DFT results

ZnNiS2 (C2/m) by GGA-PBE (remark: doubtful: it includes the strain energy of another functional's geometry) -> E_f -0.35 eV atom⁻¹
Hg2Ga (P-62m) by r²SCAN+rVV10 (remark: doubtful: it includes the strain energy of another functional's geometry) -> E_f 0.14 eV atom⁻¹
TaW2TiSi4 (Pmm2) by rVV10 (remark: doubtful: it includes the strain energy of another functional's geometry) -> E_f -0.11 eV atom⁻¹
HfWNb2O8 (C2/m) by r²SCAN -> E_f -2.73 eV atom⁻¹
Pb3SnSTe3 (P4/mmm) by LDA -> E_f -0.36 eV atom⁻¹
TiSc3N4 (Pm-3m) by r²SCAN+rVV10 (remark: doubtful: it includes the strain energy of another functional's geometry) -> E_f -2.21 eV atom⁻¹
Fe2KAs2 (I4/mmm) by SCAN (remark: doubtful: it includes the strain energy of another functional's geometry) -> E_f -0.28 eV atom⁻¹
Cu3YTe3 (R-3) by SevenNet-0 (machine-learned potential) -> E_f -0.54 eV atom⁻¹
ordered InP0.75Sb0.25 (R3m) by GGA-PBEsol -> E_f -0.13 eV atom⁻¹
HfGeSi4Sb8 (I-4) by MACE-MPA-0 (machine-learned potential) -> E_f 0.26 eV atom⁻¹
HfNbO4 (I-4m2) by SevenNet-l3i5 (machine-learned potential) -> E_f -2.93 eV atom⁻¹
LiMgPtSn (F-43m) by WC -> E_f -0.68 eV atom⁻¹
TaNbTe4 (P-3m1) by PBE+D3(BJ) -> E_f -0.37 eV atom⁻¹
InB2N3 (C2/m) by LDA (remark: doubtful: it includes the strain energy of another functional's geometry) -> E_f -0.59 eV atom⁻¹
ordered Sn0.75Si0.25 (R3m) by LDA (remark: doubtful: it includes the strain energy of another functional's geometry) -> E_f 0.11 eV atom⁻¹
NbHf2VO8 (Cmm2) by r²SCAN -> E_f -3.35 eV atom⁻¹